monoclinic K2OsRuF12 (C2) / PBEsol / mean bond length between the K site and its 6 nearest neighbours 2.637 Å